Simulation summary

* m-HfO2, magnesium substituting for hafnium next to sulfur substituting for oxygen, global-minimum configuration found for each charge state: HSE06 (remark: not checked against measurements) minimum principal component of the elastic dipole tensor for q = 0 (positive = expansive) 1.5 eV, second-largest principal component of the elastic dipole tensor for charge state 0 (positive if the defect expands the lattice) 6.6 eV, highest principal component of the elastic dipole tensor, P_max (charge state 0, positive for expansion of the host) 18.7 eV